{"formula": "B1 ThSb", "xc": "r2SCAN+rVV10", "optical absorption per unit volume of a small spherical particle in water between 400 and 700 nm [μm²/μm³]": 9.4, "optical absorption per unit volume of a small spherical particle in water between 700 and 1350 nm [μm²/μm³]": 16}